Computed values

YLaCl6 (P-6), +1% biaxial strain in the (0001) plane | PET-OMat-S+D3(BJ) (machine-learned potential) | strain energy: 0.547 meV/atom | average in-plane normal stress (+ tensile, − compressive): 0.356 GPa
BaCaZr2O6 (Imm2), -0.75% uniaxial strain along [100] | rigid-ion Morse (force field) | strain energy: 0.549 meV/atom | longitudinal stress in uniaxial tension (+) or compression (−): -1.698 GPa
BaPbHfZrO6 (Pmmm), -1% uniaxial strain along [010] | MACE-MPA-0+D3(BJ) (machine-learned potential) | strain energy: 0.977 meV/atom | longitudinal stress in uniaxial tension (+) or compression (−): -2.138 GPa
Pb2Nb2O7 (Fd-3m), -1.6% biaxial strain in the (001) plane | DFT-PBE | strain energy: 6.200 meV/atom | average in-plane normal stress (+ tensile, − compressive): -4.159 GPa
KCuH3 (I4/mcm), -1.2% uniaxial strain along [110] | DFT-PBEsol (remark: doubtful: the cells may differ in a second way, such as a distortion that only some of them made, so their differences needn't come from the stated change) | strain energy: -0.337 meV/atom | longitudinal stress in uniaxial tension (+) or compression (−): 0.101 GPa
CdZn3O4 (P3m1), +3% uniaxial strain along [0001] | DFT-PBEsol | strain energy: 5.164 meV/atom | longitudinal stress in uniaxial tension (+) or compression (−): 4.546 GPa
PbSnSeTe (P4/mmm), -3% biaxial strain in the (001) plane | PET-OMat-S (machine-learned potential) | strain energy: 22.71 meV/atom | average in-plane normal stress (+ tensile, − compressive): -4.136 GPa
alpha-MgSO4, +5.4% shear strain between [010] and [100] | CHGNet 0.3.0 (machine-learned potential) | strain energy: 3.535 meV/atom | shearing stress (τ): 1.769 GPa
Ba2TiPbO6 (Amm2), -3% uniaxial strain along [100] | r²SCAN+rVV10 | strain energy: 8.196 meV/atom | longitudinal stress in uniaxial tension (+) or compression (−): -5.981 GPa
MgZn4S5 (R3m), +3% biaxial strain in the (0001) plane, other dimensions held | DFT-r2SCAN | strain energy: 18.64 meV/atom | average in-plane normal stress (+ tensile, − compressive): 4.620 GPa
EuBi3 (P4/mmm), +1.5% biaxial strain in the (001) plane, other dimensions held | DFT-r2SCAN (remark: doubtful: the k-mesh, or the interpolation on it, may be too coarse) | strain energy: 4.446 meV/atom | average in-plane normal stress (+ tensile, − compressive): 1.415 GPa
InGaSe2 (I222), +3.6% biaxial strain in the (001) plane, other dimensions held | PET-OMAD-S (machine-learned potential) | strain energy: 14.47 meV/atom | average in-plane normal stress (+ tensile, − compressive): 2.390 GPa
cubic SrTiO3 (Pm-3m), +0.8% biaxial strain in the (001) plane | DFT (LDA) | strain energy: 1.739 meV/atom | average in-plane normal stress (+ tensile, − compressive): 3.299 GPa
MgCdCl4, 2D sheet, -1% uniaxial strain in its plane, at right angles to a shortest lattice vector | PET-MAD-S 1.6+D3(BJ) (machine-learned potential) | strain energy: 0.419 meV/atom | uniaxial stress (tension positive): -0.341 N/m
TaWMo2N2 (P21/m), +3% uniaxial strain along [100], other dimensions held | DFT-PBEsol (remark: doubtful) | strain energy: 17.23 meV/atom
ZnPbO2 (P4mm), -2% uniaxial strain along [100] | rev-vdW-DF2 | strain energy: 0.142 meV/atom | longitudinal stress in uniaxial tension (+) or compression (−): -0.158 GPa
PdAu (R-3m), +1.5% biaxial strain in the (10-10) plane | EAM (force field) | strain energy: 3.696 meV/atom | average in-plane normal stress (+ tensile, − compressive): 2.442 GPa
21R-SiC, -0.75% uniaxial strain along [0001] | SevenNet-0 (machine-learned potential) | strain energy: 0.716 meV/atom | longitudinal stress in uniaxial tension (+) or compression (−): -2.926 GPa
NiTi2S2Se2 (Cm), -3% uniaxial strain along [100], other dimensions held | PET-OMat-S (machine-learned potential) | strain energy: 7.344 meV/atom | longitudinal stress in uniaxial tension (+) or compression (−): -4.714 GPa
WMoS4 (R3m), +2.25% biaxial strain in the (0001) plane | PET-OMat-S+D3(BJ) (machine-learned potential) | strain energy: 14.02 meV/atom | average in-plane normal stress (+ tensile, − compressive): 5.618 GPa
Co4GeSi3 (R3), +1.5% shear strain between [0001] and [11-20] | PET-OMat-S (machine-learned potential) | strain energy: 0.832 meV/atom | shearing stress (τ): 1.541 GPa
HfTiZr2S8 (C222), +3% biaxial strain in the (100) plane, other dimensions held | PET-OMat-S (machine-learned potential) | strain energy: 14.43 meV/atom | average in-plane normal stress (+ tensile, − compressive): 3.152 GPa
Sn3Ge8Si3 (Cm), +2.25% uniaxial strain along [001] | GFN1-xTB (tight binding) | strain energy: 2.706 meV/atom | longitudinal stress in uniaxial tension (+) or compression (−): 1.325 GPa
CoNi4Si10 (R-3m), -1% uniaxial strain along [0001] | MACE-MPA-0 (machine-learned potential) | strain energy: 0.793 meV/atom | longitudinal stress in uniaxial tension (+) or compression (−): -1.935 GPa